Sr3Ga2As4 [C2/c] was studied in r2SCAN, where its formation energy equals -1.06 eV per atom.
strontium tantalum chloride (SrTa2Cl12) [P4/nbm] was studied in r2SCAN+rVV10, where its formation energy equals -1.88 eV per atom.
cesium platinum selenide (Cs2Pt3Se4) [Fmmm] was studied in PBE, where its formation energy equals -0.72 eV per atom.
Within r2SCAN+rVV10, RhTeI [C2/m] is found to have a formation energy of -0.42 eV per atom.
Within r2SCAN, zirconium bismuth phosphide (Zr5Bi3P) [P63/mcm] is found to have a formation energy of -0.72 eV per atom.
CO5Y2 [Cmcm] was studied in HSE06, where its formation energy equals -2.94 eV per atom.
Within r2SCAN, TlBiS2 [R-3m] is found to have a formation energy of -0.50 eV per atom.
Within r2SCAN+rVV10, AcKPo2 [I41/amd] is found to have a formation energy of -1.46 eV per atom.
Bi2S2Te [R3m] was studied in r2SCAN+D4, where its formation energy equals -0.38 eV per atom.
Within LDA, actinium cadmium hydride (Ac2CdH2) [I4/mmm] is found to have a formation energy of -0.51 eV per atom.
CuSSe [Pca21] was studied in r2SCAN, where its formation energy equals -0.14 eV per atom.
Heusler AlCu2Sc was studied in r2SCAN, where its formation energy equals -0.43 eV per atom.